Computed values

[HISS] MgPdSr, (100) thin film, about 8 Å thick, with Si for the outermost Pd: density of states within about 0.2 eV of the Fermi energy = 0.410 states/eV per atom
[DFT (PBEsol)] tetragonal Ge3La2Rh4Zn (space group No. 115), neutral La-site vacancy, 30-atom cell, from the pure elements: formation enthalpy = 4.28 eV